## ordered Sr0.5Ca0.5F2 (Cmcm)
MACE-MPA-0 (machine-learned potential) results
atomic volume: 18.6 Å3/atom

## MgCoZn2O6 (R3), at p = 5 GPa
r2SCAN results
atomic volume: 9.5 Å3/atom